ScHfIr<sub>8</sub> (space group Amm2, No. 38)
functional: DFT (PBEsol)
thermal pressure coefficient at 300 K (PBEsol): 6.10 MPa/K